Computed values

tetragonal TiNbO4 in I-4m2 / MACE-MPA-0 (machine-learned potential) / volume: 12.5 Å³/atom
monoclinic Ta5VC6 in C2/m / PET-MAD-S 1.6 (machine-learned potential) (remark: without LO-TO splitting) / highest phonon wavenumber at q = 0 (without LO–TO splitting): 684 cm^-1